cubic Al1 Co1 [#221], brittle cleavage parallel to the (111) crystallographic plane, cut between atomic planes 0.81 Å apart, with Al outermost on one side and Co on the other / PBEsol on rescaled r²SCAN geometries (remark: not checked against measurements; alternating moments, which are left out, would lower it) / rigid work of separation (both faces together, unrelaxed): 6.24 J/m² / peak traction (in rigid separation, estimated at r2SCAN's peak opening): 36.4 GPa
NbAs [I41md], cleavage on the (001) plane, NbAs-type structure, cut between atomic planes 1.97 Å apart, with Nb outermost on one side and As on the other / r²SCAN+rVV10 on r²SCAN geometries (remark: not checked against measurements; r2SCAN probably overstates the clean faces' magnetism) / rigid work of separation (both faces together, unrelaxed): 4.66 J/m² / peak traction (in rigid separation, estimated at r2SCAN's peak opening): 30.6 GPa